Computed values

1. monoclinic La2MgVO6 in P21/c, no. 14: r²SCAN+U largest atom-resolved magnetic moment 0.76 Bohr magnetons, μ0M 0.00 T, lowest energy among non-FM spin configurations, referenced to FM -30 meV per magnetic atom
2. orthorhombic KVBr3 in Pnma, no. 62: r²SCAN+rVV10 largest atom-resolved magnetic moment 2.48 Bohr magnetons, μ0M 0.00 T, lowest energy among non-FM spin configurations, referenced to FM -100 meV per magnetic atom